{"compound": "VO3(0 0 1)", "space_group": "C2/m, No. 12", "system": "O-terminated, with O beneath, from the bulk band edges", "method": "r2SCAN+rVV10", "electron affinity (EA) [eV]": 7.05}
{"compound": "half-Heusler TiRhSb(1 1 1)", "system": "Sb-terminated, with Rh beneath, from the bulk band edges", "method": "HSE06 hybrid DFT", "electron affinity (EA) [eV]": 3.48}
{"compound": "α-boric oxide(10-10)", "system": "terminated by BO (out of BO2), with BO, O, O, BO, B, BO2 and O beneath, from the bulk band edges", "method": "r2SCAN meta-GGA", "electron affinity (EA) [eV]": 1.70}
{"compound": "GaRuO4(1 0 -1)", "space_group": "P2_1/c, No. 14", "system": "terminated by 2 O, with GaRu beneath, from the bulk band edges", "method": "r2SCAN meta-GGA", "electron affinity (EA) [eV]": 6.86}
{"compound": "Ag2Ga2TeSe3(2 0 -1)", "space_group": "C2, No. 5", "system": "Ag-terminated, with Se beneath, from the bulk band edges", "method": "r2SCAN+rVV10", "electron affinity (EA) [eV]": 4.55}
{"compound": "CdGeAsP(1 1 0)", "space_group": "Cc, No. 9", "system": "terminated by half a layer of As, with Cd beneath, from the bulk band edges", "method": "r2SCAN meta-GGA", "electron affinity (EA) [eV]": 3.89}
{"compound": "alpha-zinc metaphosphate(1 1 0)", "space_group": "C2/c, No. 15", "system": "O-terminated, with P beneath, from the bulk band edges", "method": "HSE06 hybrid DFT", "electron affinity (EA) [eV]": 4.41}
{"compound": "AgCuCdSiS4(0 0 1)", "space_group": "I-4, No. 82", "system": "terminated by Cu (out of AgCu), with 2 S beneath, from the bulk band edges", "method": "HSE06 hybrid DFT", "electron affinity (EA) [eV]": 3.70}
{"compound": "LiNbO3-type ZnSnO3", "space_group": "R3c", "system": "(0001) surface, ending in half a plane of Sn over Zn, from the bulk band edges", "method": "r2SCAN meta-GGA", "electron affinity (EA) [eV]": 4.57}
{"compound": "Y3TaO7(0 1 1)", "space_group": "Cmcm, No. 63", "system": "O-terminated, with 2 O beneath, from the bulk band edges", "method": "HSE06 hybrid DFT", "electron affinity (EA) [eV]": 1.87}
{"compound": "Co(C4H6N8)(N3)2(0 1 0)", "space_group": "P-1, No. 2", "system": "terminated by 2 N, with CH2N (out of CH2N4) and N beneath, from the bulk band edges", "method": "r2SCAN+rVV10", "electron affinity (EA) [eV]": 3.98}
{"compound": "tetragonal lanthanum oxyfluoride(1 0 0)", "system": "LaOF-terminated, with LaOF beneath, from the bulk band edges", "method": "r2SCAN meta-GGA", "electron affinity (EA) [eV]": -0.02}
{"compound": "CuAlTeO6(1 0 1)", "space_group": "P4_2nm, No. 102", "system": "O-terminated, with Cu, O, O and Te beneath, from the bulk band edges", "method": "r2SCAN meta-GGA", "electron affinity (EA) [eV]": 6.59}
{"compound": "Eu3As2S8(10-11)", "space_group": "R-3c, No. 167", "system": "Eu-terminated, with S beneath, from the bulk band edges", "method": "r2SCAN+rVV10", "electron affinity (EA) [eV]": 3.72}
{"compound": "skutterudite CeRu4P12(1 1 0)", "system": "terminated by 2 P, with Ru2P2 beneath, from the bulk band edges", "method": "r2SCAN meta-GGA", "electron affinity (EA) [eV]": 4.68}
{"compound": "double perovskite Sr2CoNbO6(1 0 0)", "space_group": "Fm-3m, No. 225", "system": "Sr2O2-terminated, with CoNbO4 beneath, from the bulk band edges", "method": "HSE06 hybrid DFT", "electron affinity (EA) [eV]": 1.05}